DFT results

Crystal & Symmetry & System & Functional & VBM depth below vacuum [eV] & lab value \\
\hline
SnFeF$_{6}$ & P$\bar{1}$ & (110) slab, F termination above 2 F, from the bulk band edges & r²SCAN+U & 7.05 & - \\
ordered MgTe$_{0.75}$S$_{0.25}$ & Pmn2$_{1}$ & (010) slab, Mg$_{2}$Te$_{2}$ termination above MgS, from the bulk band edges & HSE & 6.53 & - \\
Sn$_{2}$ZnBeAs$_{4}$ & I$\bar{4}$ & (101) slab, half a layer of Zn termination above As, from the bulk band edges & r²SCAN & 4.87 & - \\
V$_{3}$Mg$_{2}$O$_{8}$ & C2/m & (110) slab, O termination above O and MgV, from the bulk band edges & HSE & 6.97 & - \\
CaBa$_{2}$TeO$_{6}$ & Fm$\bar{3}$m & (100) slab, O termination above 2 Ba, from the bulk band edges & r²SCAN & 4.68 & - \\
B-niobium pentoxide & C2/c & (111) slab, O termination above O and O, from the bulk band edges & HSE & 8.29 & Nb2O5 (phase not stated): ionisation energy 7.79 eV \\
Ca$_{5}$Ge$_{3}$O$_{11}$ & P$\bar{1}$ & (100) slab, 2 O termination above Ca (out of CaGe), Ge (out of CaGe) and 2 O, from the bulk band edges & r²SCAN & 6.25 & - \\
SrCaSiO$_{4}$ (calcium strontium orthosilicate) & P2$_{1}$/m & (001) slab, Sr termination above O, from the bulk band edges & HSE & 4.63 & - \\
Pd3PtS4 & P42/m & (121) surface, ending in S over S and Pt, from the bulk band edges & r²SCAN & 5.71 & - \\
zinc silicate phase II & - & (101) slab, half a layer of Zn termination above Zn and O, from the bulk band edges & r²SCAN & 6.78 & - \\
MgCa$_{4}$Te$_{5}$ & R$\bar{3}$m & (0001) slab, half a layer of Mg termination above Te, from the bulk band edges & HSE & 4.96 & - \\
rock-salt SrTe & Fm-3m & (110) surface, ending in SrTe over SrTe, from the bulk band edges & HSE & 4.93 & - \\
Sr4RhO6 & R-3c & (11-20) surface, ending in 2 Sr over 2 O, from the bulk band edges & HSE & 3.78 & - \\
GaAl3P4 & P-43m & (210) surface, ending in half a plane of GaAl over 2 P, from the bulk band edges & r²SCAN & 5.71 & - \\
RhCuSr$_{3}$O$_{6}$ & C2/c & (010) slab, Sr$_{2}$O$_{2}$ termination above Sr, from the bulk band edges & r²SCAN & 2.81 & - \\
chalcopyrite silver indium sulfide & - & (110) slab, AgInS$_{2}$ termination above AgInS$_{2}$, from the bulk band edges & r²SCAN & 5.91 & - \\